formula & case & functional & remark & energy change upon passivation, with atoms supplied by or released as Br2 molecules and the Fermi energy at the center of the In0.5Ga0.5As bandgap (negative when exothermic) [eV] & passivation energy E_pass (HBr in, 1/2 H2 out, negative = exothermic) at midgap Fermi level of In0.5Ga0.5As [eV] \\
\hline
As dangling bond (backed by one As, one Ga and one In) with added Br near the interface of Al2O3 on As-terminated In0.5Ga0.5As(001) & distance from interface 1 0.9 Å, within In0.5Ga0.5As, upper (001) face ending in As and adjoining Al2O3 & DFT-r2SCAN & one site in one model; the site was built around H, so may be tight; a lower structure may be missing; the passivant also bonds to other atoms; not checked against measurements & -0.85 & -0.32 \\